{"compound": "GaAlBi2", "space_group": "P3m1", "system": "-2.4% uniaxial strain along [0001]", "method": "rSCAN", "remark": "doubtful: the k-mesh, or the interpolation on it, may be too coarse", "DOS within ~0.2 eV of EF [states/eV per atom]": 0.029}
{"compound": "cubic PbTiS3", "space_group": "Pm-3m, no. 221", "method": "DFT (PBE)", "DOS within ~0.2 eV of EF [states/eV per atom]": 0.301}
{"compound": "cubic LaYTi2O6", "space_group": "Fm-3m, no. 225", "method": "RPBE", "DOS within ~0.2 eV of EF [states/eV per atom]": 0.457}
{"compound": "orthorhombic RuPd2Ni3Si3", "space_group": "Amm2, no. 38", "system": "(001)-plane biaxial strain: -1.5%", "method": "r2SCAN meta-GGA", "DOS within ~0.2 eV of EF [states/eV per atom]": 0.417}
{"compound": "Ni3Sn4", "space_group": "C2/m", "system": "-3% biaxial strain in the (100) plane", "method": "DFT-LDA", "DOS within ~0.2 eV of EF [states/eV per atom]": 0.353, "energy relative to the unstrained structure [meV atom⁻¹]": 21.51, "average in-plane stress (tensile positive) [GPa]": -6.891}
{"compound": "CsCl-type AuLi", "system": "lattice parameters set to AuZn values", "method": "DFT (PBEsol)", "DOS within ~0.2 eV of EF [states/eV per atom]": 0.240, "mean magnitude of the group velocity on the Fermi surface [10⁵ m/s]": 11.09, "c11 [GPa]": 46.73, "c12 [GPa]": 54.99, "c44 [GPa]": 40.19}
{"compound": "trigonal ordered VS1.5Se0.5", "space_group": "P3m1, no. 156", "method": "DFT (PBEsol)", "DOS within ~0.2 eV of EF [states/eV per atom]": 0.647, "spin polarization near the Fermi level [%]": -19.49, "highest spin moment of any atom [μB]": 0.562}
{"compound": "tetragonal RhNi2AgAl4", "space_group": "P4/mmm, no. 123", "method": "DFT (PBE)", "DOS within ~0.2 eV of EF [states/eV per atom]": 0.430}
{"compound": "AlGaNAs", "space_group": "Pmm2", "method": "DFT (PBEsol)", "DOS within ~0.2 eV of EF [states/eV per atom]": 0.168, "mean magnitude of the group velocity on the Fermi surface [10⁵ m/s]": 4.764}
{"compound": "VTe2", "system": "sheet", "method": "DFT (PBE)", "remark": "doubtful", "DOS within ~0.2 eV of EF [states/eV per atom]": 0.608, "spin polarization near the Fermi level [%]": 9.13}
{"compound": "trigonal In2GaP2Bi", "space_group": "P3m1, no. 156", "system": "-1.5% biaxial (0001) strain at constant perpendicular cell length", "method": "DFT (PBEsol)", "DOS within ~0.2 eV of EF [states/eV per atom]": 0.043, "energy relative to the unstrained structure [meV atom⁻¹]": 5.666, "average in-plane stress (tensile positive) [GPa]": -2.235}
{"compound": "ScGeInTe4", "system": "atomically thin sheet", "method": "r2SCAN meta-GGA", "DOS within ~0.2 eV of EF [states/eV per atom]": 0.358}